* magnesium oxide, (V_Mg–Ga_Mg) defect complex, in its lowest form at each charge: HSE06 (remark: the supercell may bias an open shell's anisotropy; not checked against measurements) ε(0/-1) − E_VBM at ΔV/V = -1.5% (hydrostatic) 0.742 eV, ε(0/-1) − E_VBM at ΔV/V = +1.5% (hydrostatic) 0.723 eV, charge transition level ε(0/-1) relative to the VBM at -2% biaxial strain in the (001) plane, most favorable defect orientation 0.713 eV, charge transition level ε(0/-1) relative to the VBM at +2% biaxial strain in the (001) plane, most favorable defect orientation 0.711 eV, ε(0/-1) − E_VBM for the lowest-energy orientation under [110] uniaxial stress at -1% strain 0.716 eV, ε(0/-1) − E_VBM for the lowest-energy orientation under [110] uniaxial stress at +1% strain 0.690 eV